Calculated properties

- VPtSi (F-43m): r2SCAN density of states within about 0.2 eV of the Fermi energy 0.629 states/eV per atom, spin polarization near the Fermi level 100 %, maximum local spin moment 1.114 μB
- NbTaSi2 (Pmm2), -1% uniaxial strain parallel to [001]: PBE density of states within about 0.2 eV of the Fermi energy 0.391 states/eV per atom, Fermi velocity averaged over the Fermi surface 6.721 10⁵ m/s, strain energy Es 0.762 meV atom⁻¹, uniaxial normal stress (compression negative) -1.574 GPa
- W2MoGeSi5 (Cm), -1% uniaxial strain parallel to [010]: PBE (remark: doubtful) density of states within about 0.2 eV of the Fermi energy 0.106 states/eV per atom
- AlBNP (P3m1), in the unit cell of GaBNP: optB88-vdW density of states within about 0.2 eV of the Fermi energy 0.137 states/eV per atom
- PbGa (I-4m2): optB86b-vdW density of states within about 0.2 eV of the Fermi energy 0.578 states/eV per atom, Fermi velocity averaged over the Fermi surface 10.32 10⁵ m/s
- Co3Cu3Sn2 (R-3m): PBEsol density of states within about 0.2 eV of the Fermi energy 1.049 states/eV per atom, spin polarization near the Fermi level -60.95 %, maximum local spin moment 1.567 μB
- Hf4TiC5 (Immm), +1.6% biaxial strain in the (100) plane: PBEsol density of states within about 0.2 eV of the Fermi energy 0.149 states/eV per atom, strain energy Es 9.956 meV atom⁻¹, average in-plane stress (tensile positive) 8.573 GPa
- CoNi3B2 (Fmm2), +1.5% biaxial strain in the (001) plane: LDA density of states within about 0.2 eV of the Fermi energy 0.743 states/eV per atom, spin polarization near the Fermi level -14.98 %, maximum local spin moment 0.591 μB